Simulation summary

MoGa12 (Im-3, cubic) was studied in GGA-PBEsol, where its K0 equals 84 GPa.
Within LAK, SrAgCl6 (R-3m) is found to have a D(E) averaged from about 0.2 eV below to about 0.2 eV above EF of 0.266 states/eV per atom.
Within GGA-PBEsol, CdMg4S2Se3 (I-4m2) is found to have an average volume per atom of 25 Å3/atom.
CaNiSn (P4/nmm, tetragonal) was studied in HLE17, where its D(E) averaged from about 0.2 eV below to about 0.2 eV above EF equals 0.730 states/eV per atom.
LiInPb2O6 (P-31m, trigonal) was studied in MACE-MPA-0 (machine-learned potential) (remark: without LO-TO splitting), where its ω_max(Γ) equals 550 1/cm.
Within r2SCAN meta-GGA, RbPbBi (P63mc, hexagonal) is found to have an average volume per atom of 43 Å3/atom.
Within HSE06 hybrid DFT, YAl3O6 (R-3, rhombohedral) is found to have a formation enthalpy of -3.2 eV atom⁻¹.
Within SCAN+rVV10, GeSb4Se7 (P-3m1, trigonal) (+1.5% uniaxial strain along [1-100]) (remark: doubtful: the gap is so narrow that the bands may be crossed or inverted) is found to have a calculated band-gap energy of 0.1 eV.
Fe2CoNiB4 (Amm2, orthorhombic) was studied in r2SCAN meta-GGA, where its D(E) averaged from about 0.2 eV below to about 0.2 eV above EF equals 0.342 states/eV per atom, its spin polarization near EF equals 26.42 % and its highest spin magnetic moment among all atomic sites equals 1.274 μB.
InGa2AlP2N2 (P2, monoclinic) (-1% uniaxial strain along [010]) was studied in r2SCAN meta-GGA, where its longest P–neighbour distance in the first coordination sphere equals 2.428 Å and its average lateral strain equals 0.336 %.
PbSnZnSe3 (Imm2, orthorhombic) was studied in GGA-PBEsol, where its average volume per atom equals 24 Å3/atom.
Within GGA-PBEsol, Y2WMoSn2C (Cm, monoclinic) is found to have a formation enthalpy of -0.4 eV atom⁻¹.